compound & symmetry & case & functional & magnetic moment of Ir (at the transition state) [μB] & relaxation volume (at the transition state) [Å³] & shortest Ir-Al distance (at the transition state) [Å] & shortest Ir-Cu distance (at the transition state) [Å] \\
\hline
CuAl2 & I4/mcm & Ir migration by the vacancy mechanism, starting from Ir on Al's site and a vacancy of Al, whose lowest pair has Ir moved to Cu's site & r2SCAN & 0 & -10.9 & 2.41 & 2.51 \\